DFT results

Crystal	Symmetry	Case	Theory	Result
RbBiIn2I6	R3	-	DFT-PBEsol	density 4.621 g/cc; mean nearest-neighbour (NN) spacing 3.185 Å; cell length a 8.385 Å; lattice parameter c 22.76 Å; average distance from the Bi site to its 6 nearest neighbors 3.086 Å
Sn2AsS	R-3m	-3.6% uniaxial strain along [11-20], other dimensions held	DFT-PBEsol	density of states N(E) averaged over approximately EF ± 0.2 eV 0.477 states/eV per atom; avg. Fermi velocity vF 7.160 10⁵ m/s; uniaxial stress σ (positive in tension) -3.688 GPa
Sr2AuP	Fm-3m	-	PBEsol on HSE06 bands with spin–orbit coupling	300 K electron mobility averaged over x, y and z 378.6 cm²/(V s); μp at 300 K (isotropic average) 318.0 cm²/(V s)
HfRhP	P-62m	-	DFT (LDA)	density of states N(E) averaged over approximately EF ± 0.2 eV 0.402 states/eV per atom